Simulation summary

compound & symmetry & method & DOS at E_F with SOC [per eV per atom] \\
\hline
Ba2Pd3AgSb4 & P-4m2 & r²SCAN+rVV10 & 0.43 \\